DFT results

Crystal & Space group & System & Method & Result \\
\hline
ordered Sn$_{0.75}$Ge$_{0.25}$O$_{2}$ & C2/m & -2.4% uniaxial strain along [010], other dimensions held & GGA-PBEsol & nearest-neighbor distance averaged over all atoms 1.950 angstrom; shortest Sn–X distance (X in the first shell) 2.008 angstrom; maximum distance from Sn to its first-shell neighbors 2.071 angstrom \\
MoNbS$_{3}$Se & - & 2D form, -0.5% biaxial strain in its plane & GGA-PBEsol & nearest-neighbor distance averaged over all atoms 2.428 angstrom; out-of-plane distance between the outermost atoms 3.272 angstrom; shortest Mo–X distance (X in the first shell) 2.397 angstrom; maximum distance from Mo to its first-shell neighbors 2.537 angstrom \\